Calculated properties

| compound | symmetry | case | method | H-Sn bond distance at the defect in the 72-site cell with one k-point [angstrom] |
|---|---|---|---|---|
| wurtzite GaN | P6_3mc, hexagonal | Sn_{Ga}-H_{i}, q = 0, point group Cs | RPBE at r2SCAN's lattice | 1.836 |